Calculated properties

According to DFT-r2SCAN, Yb7Ni4InGe12 (P4/m) has an average QTAIM charge of Yb of 1.39 e, an average QTAIM charge of Ni of -0.46 e, an average QTAIM charge of In of -0.46 e and an average QTAIM charge of Ge of -0.62 e.
According to DFT-r2SCAN, ThSi2-type gadolinium disilicide has an average QTAIM charge of Gd of 1.48 e and an average QTAIM charge of Si of -0.74 e.
At the r2SCAN+rVV10 level, C5H3ClN2O2 (P21/c) shows an average QTAIM charge of C of 0.33 e, an average QTAIM charge of H of 0.13 e, an average QTAIM charge of O of -0.48 e, an average QTAIM charge of N of -0.45 e and an average QTAIM charge of Cl of -0.17 e.
According to r2SCAN+rVV10, C12H10N2S6 (P-1) has an average QTAIM charge of C of 0.05 e, an average QTAIM charge of H of 0.04 e, an average QTAIM charge of N of -1.21 e and an average QTAIM charge of S of 0.24 e.
According to DFT-r2SCAN, Au6Zn2Ga (C2/m) has an average QTAIM charge of Au of -0.35 e, an average QTAIM charge of Zn of 0.68 e and an average QTAIM charge of Ga of 0.74 e.
At the r2SCAN+rVV10 level, Cs8Au3Cl4F (R-3m) shows an average QTAIM charge of Cs of 0.83 e, an average QTAIM charge of Au of -0.77 e, an average QTAIM charge of Cl of -0.85 e and an average QTAIM charge of F of -0.90 e.
At the r2SCAN+rVV10 level, NaTl2GaBr4 (P2/m) shows an average QTAIM charge of Na of 0.88 e, an average QTAIM charge of Tl of 0.66 e, an average QTAIM charge of Ga of 0.66 e and an average QTAIM charge of Br of -0.72 e.
At the r2SCAN+rVV10 level, Rb3Pa2UAs6 (C2/m) shows an average QTAIM charge of Rb of 0.75 e, an average QTAIM charge of Pa of 1.91 e, an average QTAIM charge of U of 1.75 e and an average QTAIM charge of As of -1.31 e.
According to DFT-r2SCAN, Mg2Ag6Zn3 (C2/m) has an average QTAIM charge of Mg of 1.57 e, an average QTAIM charge of Ag of -0.54 e and an average QTAIM charge of Zn of 0.05 e.
According to DFT-r2SCAN, Sc3ZrCo2 (Pmc21) has an average QTAIM charge of Sc of 1.28 e, an average QTAIM charge of Zr of 0.99 e and an average QTAIM charge of Co of -2.42 e.
According to r2SCAN+rVV10, Ag3InAl2Se6 (I-4) has an average QTAIM charge of Ag of 0.34 e, an average QTAIM charge of In of 1.16 e, an average QTAIM charge of Al of 2.23 e and an average QTAIM charge of Se of -1.10 e.
According to r2SCAN+U, PdCrF6 (R-3) has an average QTAIM charge of Pd of 1.66 e, an average QTAIM charge of Cr of 2.11 e and an average QTAIM charge of F of -0.63 e.
At the r2SCAN+rVV10 level, BaSrBr4 (R-3m) shows an average QTAIM charge of Ba of 1.58 e, an average QTAIM charge of Sr of 1.63 e and an average QTAIM charge of Br of -0.80 e.
According to DFT-r2SCAN, Sc4SiTe2Se (P2/m) has an average QTAIM charge of Sc of 1.58 e, an average QTAIM charge of Si of -2.09 e, an average QTAIM charge of Te of -1.34 e and an average QTAIM charge of Se of -1.54 e.
According to DFT-r2SCAN, WNi14Ge (P4/mmm) has an average QTAIM charge of W of 0.79 e, an average QTAIM charge of Ni of -0.07 e and an average QTAIM charge of Ge of 0.24 e.
At the r2SCAN+rVV10 level, Na2CeUTe4 (P2/m) shows an average QTAIM charge of Na of 0.86 e, an average QTAIM charge of Ce of 1.69 e, an average QTAIM charge of U of 1.72 e and an average QTAIM charge of Te of -1.28 e.